- TiSnS2Se2 [P3m1, No. 156]: rSCAN (remark: doubtful: the gap is so narrow that the bands may be inverted) conduction-band effective mass 0.77 m₀